DFT results

Calculations on a Mg substitutional on Al (MgAl) (next to 1 N) in Ga₂Al₃N₃P₂ (R3m) (1 in 12) with MS1 yield a near-Fermi-level density of states (DOS, window half-width ≈ 0.4 eV) of 0.086 states/eV per atom.